Calculated properties

tetragonal InSi2NbO8 [No. 119]
functional: DFT-PBEsol
hole mass (harmonic mean over directions): 2.422 m_e

orthorhombic AlB3P4 [No. 44]
functional: PET-MAD-S 1.6+D3(BJ) (machine-learned potential)
remark: doubtful: it relaxed to a cell whose proportions differ from the given one's by over 8%; without LO-TO splitting
highest zone-center phonon: 1049 cm⁻¹

rhombohedral AuMnC2O6 [No. 148]
functional: DFT-r2SCAN
density of states within about 0.2 eV of the Fermi level: 0.346 states/eV per atom
spin polarisation near the Fermi level: 100 %
largest spin moment on one atom: 4.003 μB

In2GaSb2As [P3m1]
functional: DFT-PBE
volume: 32.1 Å³ per atom

Fe2CoPd [P4/mmm], on the lattice of Fe2CoNi
functional: DFT-PBE
density of states within about 0.2 eV of the Fermi level: 1.085 states/eV per atom
mean Fermi velocity: 3.232 10⁵ m/s
largest spin moment on one atom: 2.436 μB

monoclinic Ta6C5 [No. 12]
functional: PET-OMat-S (machine-learned potential)
shear modulus (Hill average): 152.1 GPa
Young's modulus (Hill average): 382.4 GPa
Poisson's ratio (Hill average): 0.258
longitudinal speed of sound in a polycrystal: 5.713 km/s
transverse speed of sound in a polycrystal: 3.265 km/s
elastic Debye temperature: 470.2 K

NiSb [P63/mmc], started as wurtzite
functional: DFT-r2SCAN
remark: doubtful
mean Fermi velocity: 5.745 10⁵ m/s

trigonal In2GaSeS3 [No. 156], at 1.5 GPa
functional: DFT (LDA)
density of states within about 0.2 eV of the Fermi level: 0.434 states/eV per atom

cubic Yb3SnO [No. 221]
functional: SevenNet-l3i5 (machine-learned potential)
bulk modulus: 67 GPa

trigonal SrCeO3 [No. 156]
functional: DFT-PBE
lattice constant a: 3.862 Å
lattice constant c: 6.083 Å
density: 5.828 g/cm³
mean distance to the nearest neighbour: 2.309 Å
shortest distance from Ce to its first shell of neighbours: 2.146 Å
longest distance from Ce to its first shell of neighbours: 2.566 Å
observed: SrCeO3 (monoclinic perovskite): density 5.765 g/cm³ (theoretical density)

monoclinic Cd6TeS3Se2 [No. 8], under biaxial strain of +0.5% in the (001) plane
functional: Stillinger-Weber (force field)
energy relative to the unstrained cell: 0.438 meV/atom
mean in-plane stress, positive in tension: 0.518 GPa

trigonal ZnSnN2 [No. 156]
functional: B3LYP
remark: doubtful: the k-mesh, or the interpolation on it, may be too coarse
theoretical smallest direct gap: 0.343 eV